At the r²SCAN level, Sr4RhNbO8 (space group Cmmm) shows a static k value of 19.1.

According to r²SCAN + SOC, n-type carriers in strontium hexaboride (SrB6) (space group Pm-3m) (remark: The undoped crystal's own electrons and holes change the coefficient by 10 μV/K or more up to 10¹⁹ per cm³ at 300 K, up to 10²⁰ at 600 K and up to 10²⁰ at 900 K, and the second set's often at heavier doping and lower temperature too. Those values, of which some even have their sign reversed, hang on the gap, and on giving electrons and holes the same relaxation time. r2SCAN usually makes a gap too narrow. HSE06 gives these bands a gap of 0.41 eV) has a highest power factor normalised by the relaxation time at 300 K of 6.4 ×10¹⁰ W/(m K² s), a highest power factor normalised by the relaxation time at 600 K of 17 ×10¹⁰ W/(m K² s) and a highest power factor normalised by the relaxation time at 900 K of 31 ×10¹⁰ W/(m K² s).